DFT results

orthorhombic ordered Mg0.5Zn0.5Te (space group Pmn21)
functional: PBEsol
Voigt–Reuss–Hill shear modulus: 16.37 GPa
Hill-averaged Young's modulus: 43.56 GPa
Poisson's ratio (Voigt–Reuss–Hill average): 0.330
longitudinal sound velocity v_l (polycrystalline): 3.715 km s⁻¹
polycrystalline transverse sound velocity: 1.870 km s⁻¹
θ_D from elastic constants: 199.7 K

MgCd2S3 (space group P3m1), neutral Cd vacancy (site 1 of 2), 24-atom cell
functional: WC
remark: doubtful: the moment doesn't fit the electron count, so bands are partly filled on this k-mesh
total spin moment m_s of the cell: 1.719 μB
largest local spin magnetic moment μ_spin: 0.360 μB

Ir2ZnGa (space group P4/mmm), (110) surface, 8.5 Å film
functional: vdW-DF-C09
density of electronic states g(E) within roughly 0.2 eV on either side of the Fermi level: 0.588 states/eV per atom

B2 PdCu (space group Pm-3m), Cr substituting for Cu, 1 in 16
functional: r2SCAN
unit-cell edge length a: 2.985 Å
mean dopant-site bond length (CN = 8): 2.587 Å
change in cell volume per atom: 0.519 %

monoclinic Rb2AgCl7 (space group C2/m), neutral Cl vacancy (next to 2 Cl), 40 atoms/cell
functional: HSE06
total spin moment m_s of the cell: 1 μB
largest local spin magnetic moment μ_spin: 0.427 μB

monoclinic lutetium monosilicide (space group P21/m)
functional: HSE06
atomic volume: 20 Å³ per atom

tetragonal KCeSe4 (100) (space group P4/nbm), t_film = 9.4 Å
functional: PET-OMat-S (machine-learned potential)
specific surface energy: 0.4 J m-2

Y3SnTe2 (space group C2/c), I substituting for Te (site 2 of 2), 1 in 12
functional: r2SCAN+D3(BJ)
ΔE_sub: 1.1 eV

trigonal Co4NiCu (space group P3m1)
functional: r2SCAN
total spin moment m_s of the cell: 46.74 μB
largest local spin magnetic moment μ_spin: 1.913 μB

C15b-type YbCu4In, neutral In-on-Yb antisite, 24 atoms/cell
functional: AM05
density of electronic states g(E) within roughly 0.4 eV on either side of the Fermi level: 0.408 states/eV per atom

tetragonal SrMg2H6 (space group P4/mmm), neutral Sr vacancy, 72 atoms/cell
functional: HSE06
computed largest gap near E_F: 3.705 eV
computed energy gap between occupied and unoccupied states: 0.000 eV

cubic SrAuBi (space group F-43m)
functional: HSE06
density of electronic states g(E) within roughly 0.4 eV on either side of the Fermi level: 0.077 states/eV per atom

tetragonal YScAs2O8 (space group I-4m2)
functional: r2SCAN
computed largest gap near E_F: 4.651 eV
computed energy gap between occupied and unoccupied states: 4.651 eV

trigonal Y3Sb2S (10-10) (space group P-3m1), t_film = 10.8 Å
functional: HSE03
WF: 3.4 eV

Zr5Al3 (space group I4/mcm), (101) surface, 9.6 Å film
functional: r2SCAN
density of electronic states g(E) within roughly 0.2 eV on either side of the Fermi level: 1.119 states/eV per atom

tetragonal Cs2MgI4 (100) (space group I4/mmm), t_film = 11.6 Å
functional: HSE03
E_vac − E_VBM: 5.6 eV

monoclinic ordered Zn0.5Hg0.5Se0.125S0.125Te0.75 (space group Cm)
functional: PET-OMAD-S (machine-learned potential)
E_form: -0.3 eV atom⁻¹

tetragonal Pt2Ni3 (101) (space group I4/mmm), t_film = 7.9 Å
functional: PBEsol
WF: 5.0 eV

rhombohedral Pd2CuSn4 (space group R-3m)
functional: SOGGA
density of electronic states g(E) within roughly 0.2 eV on either side of the Fermi level: 0.373 states/eV per atom

HfZrCN (space group P4mm), Nb substituting for Zr (next to 2 C and 4 N), 1 in 12
functional: PBEsol
ΔE_sub: 1.3 eV

triclinic PtSi4P4 (space group P1), B substitutional on Si (site 4 of 4), substituted fraction x = 1/16
functional: PET-MAD-S 1.6 (machine-learned potential)
ΔE_sub: 0.1 eV

rhombohedral Li5Tl2 (space group R-3m), In substitutional on Tl, substituted fraction x = 1/8
functional: LDA
remark: doubtful: it includes the strain energy of another functional's geometry
ΔE_sub: 0.0 eV

Ti2Bi (space group I4/mmm), (100) surface, 8.1 Å film
functional: PBEsol
density of electronic states g(E) within roughly 0.2 eV on either side of the Fermi level: 1.545 states/eV per atom

rhombohedral LaY4Al2 (space group R-3m)
functional: WC
density of electronic states g(E) within roughly 0.2 eV on either side of the Fermi level: 0.883 states/eV per atom

monoclinic potassium trivanadate (space group P21/m), Li substitutional on K, substituted fraction x = 1/4
functional: r2SCAN
ΔE_sub: 0.8 eV

Gd2CuO4 (space group I4/mmm), (100) surface, 5.8 Å film
functional: PBEsol
WF: 4.3 eV

cubic K4Ba4Hg4BiSb3 (space group P-43m)
functional: PBEsol
K_0: 26 GPa

orthorhombic Ir4ZnSn7 (space group Amm2), pair arrangement: intermediate
functional: PET-MAD-S 1.6 (machine-learned potential)
pair interaction energy (negative = attractive): -0.034 eV

tetragonal Ca2PdZn7 (space group P-4m2), neutral Zn vacancy (site 5 of 5), 30 atoms/cell
functional: HSE06
density of electronic states g(E) within roughly 0.4 eV on either side of the Fermi level: 0.332 states/eV per atom

CaMgIn (space group P4/nmm), (100) surface, 13.4 Å film
functional: PBEsol
specific surface energy: 0.8 J m-2

Li2SrSiO4 (space group I-42m)
functional: r2SCAN
unit-cell edge length a: 5.169 Å
unit-cell edge length c: 6.675 Å

BaSrRu2O6 (space group Imm2)
functional: LDA
density of electronic states g(E) within roughly 0.4 eV on either side of the Fermi level: 0.733 states/eV per atom
spin polarization P close to the Fermi level: -1.76 %
largest local spin magnetic moment μ_spin: 0.613 μB